compound & symmetry & method & remark & magnetic moment per atom [μB per atom] & observed \\
\hline
half-Heusler ScPdBi & F-43m & PBE & - & 0.0 & - \\
PbCl$_2$ & P4$_2$/mnm & r2SCAN & - & 0.0 & - \\
Ba$_4$Mo$_9$S$_{22}$ & Cm & r2SCAN+rVV10 & - & 0.0 & - \\
Li2Ni3RuO8 & R-3 & r2SCAN+U & - & 0.3 & - \\
Tl$_2$PtS$_2$ & Immm & r2SCAN & - & 0.0 & - \\
Th$_3$Pt$_4$Sb$_4$ & I$\bar{4}$2m & r2SCAN & - & 0.0 & - \\
SrNi$_3$Pd$_2$Sb$_3$ & Cmcm & r2SCAN & - & 0.0 & - \\
Co3F8 & C2/m & r2SCAN+U & - & 0.5 & - \\
Ir$_3$HgB$_2$ & P6/mmm & r2SCAN & - & 0.0 & - \\
Li$_3$CuO$_3$ & P4$_2$/mnm & r2SCAN & - & 0.0 & - \\
Ca3Ni4Si11 & Amm2 & r2SCAN & - & 0.0 & - \\
Fe$_3$Al & P6$_3$/mmc & PBE & - & 1.6 & Fe3Al (Fm-3m): saturation moment per atom = 1.3 μB \\
BaZn & Cmcm & PBE & - & 0.0 & - \\
KLi$_6$IrO$_6$ & R$\bar{3}$m & r2SCAN & the magnetic order is undecided & 0.1 & - \\
cubic perovskite CsPbF$_3$ & - & r2SCAN & - & 0.0 & - \\
SrIrAs & P2$_1$3 & r2SCAN & - & 0.0 & - \\
Zr$_3$Ni$_4$Ge$_2$Te$_2$ & I$\bar{4}$2m & r2SCAN & - & 0.0 & - \\
SiH$_2$Br$_2$ & Cmc2$_1$ & r2SCAN+D4 & - & 0.0 & - \\
CuCN & P63mc & r2SCAN & - & 0.0 & - \\
K$_3$NaFeCl$_6$ & C2/m & r2SCAN+U+rVV10 & the magnetic order is undecided & 0.4 & - \\
NaBeN & P6$_3$/mmc & r2SCAN & - & 0.0 & - \\
AlOI & Pca2$_1$ & r2SCAN+D4 & - & 0.0 & - \\
Y$_2$Pt$_6$Cu$_{11}$ & R$\bar{3}$m & r2SCAN & - & 0.0 & - \\
Hg$_6$B$_8$O$_{15}$ & C2/c & r2SCAN+rVV10 & - & 0.0 & - \\